Simulation summary

(0 1 0) Magnéli phase V<sub>5</sub>O<sub>9</sub> surface, terminated by O over 2 O and, on the other side, terminated by V over O by r²SCAN -> mean surface energy γ 1.27 J m⁻², isotropic part of the mean tensile surface stress 0.1 N/m
Ba3Si6O9N4 (space group P3), (10-11) surface, ending in O over Ba by r²SCAN -> mean surface energy γ 1.24 J m⁻², isotropic part of the mean tensile surface stress 0.7 N/m